First-principles data

tetragonal Ru2NiAl3 (P4/mmm, no. 123), lattice fixed to that of Ru2RhAl3
functional: AM05
calculated band gap: 0.0 eV

monoclinic LaY3O6 (Cm, no. 8)
functional: HISS
calculated band gap: 6.3 eV

CaCoRuGe2 (I-4m2)
functional: HISS
calculated band gap: 0.0 eV

orthorhombic ordered Cs0.5Rb0.25K0.25H (Cmmm, no. 65)
functional: DFT-PBEsol
calculated band gap: 1.8 eV

orthorhombic Re2FeAl (Pmmm, no. 47)
functional: DFT-HSE06
calculated band gap: 0.0 eV

monoclinic ordered CdS0.25Te0.75 (Cm, no. 8)
functional: DFT-HSE06
calculated band gap: 1.2 eV

wurtzite magnesium telluride
functional: HSE12s
calculated band gap: 3.3 eV
experimental value: band gap 3.49 eV (β, wurtzite, direct)

tetragonal NbNi2Cu (P4/mmm, no. 123), lattice fixed to that of NbIr2Cu
functional: HISS
calculated band gap: 0.0 eV

trigonal Sc2PtGa3 (P3m1, no. 156)
functional: DFT-HSE06
calculated band gap: 0.0 eV

vulcanite CuTe (Pmmn), +1.5% biaxial strain in the (001) plane
functional: HSE12s+SOC
calculated band gap: 0.0 eV

Ag2CdSnSe4 (I-42m), +4.5% biaxial strain in the (110) plane, other dimensions held
functional: DFT-HSE06
calculated band gap: 0.6 eV

orthorhombic magnesium titanium trioxide (MgTiO3) (Cmcm, no. 63)
functional: TASK
calculated band gap: 2.9 eV
experimental value: MgTiO3 (R-3): band gap 3.7 eV (298 K)

trigonal Co2Al2Si (P-3m1, no. 164)
functional: HISS
calculated band gap: 0.0 eV

monoclinic ordered BeBr1.5I0.5 (Cm, no. 8), lattice fixed to that of Be2Cl3I
functional: DFT (LDA)
calculated band gap: 4.1 eV

orthorhombic HfReB2 (Amm2, no. 38)
functional: rSCAN
calculated band gap: 0.0 eV

trigonal RaMgAsH (P3m1, no. 156)
functional: DFT-HSE06
calculated band gap: 2.6 eV

tetragonal MoNi (P4/nmm, no. 129), lattice fixed to that of TaNi
functional: WC
calculated band gap: 0.0 eV

tetragonal Al2Se5 (I4/m, no. 87)
functional: TASK
calculated band gap: 2.2 eV

RbInS2 (I4/mcm)
functional: CAM-B3LYP
calculated band gap: 6.0 eV

zinc-blende indium monoantimonide
functional: DFT-HSE06
calculated band gap: 0.3 eV
experimental value: band gap 0.17 eV (zincblende, 300 K)

NaLiNb2O4 (P-6m2), 2 + 2 superlattice
functional: GW (G0W0 from r²SCAN)
calculated band gap: 2.4 eV

monoclinic Ca2ZrSnN4 (P2/m, no. 10), pressure: 4 GPa
functional: DFT-HSE06
calculated band gap: 2.2 eV

Be2Sn2PAs3 (C2)
functional: DFT-HSE06
calculated band gap: 1.4 eV

Bi2Se2IBr (Pm), +0.8% uniaxial strain along [001]
functional: HSE06+D3
calculated band gap: 1.9 eV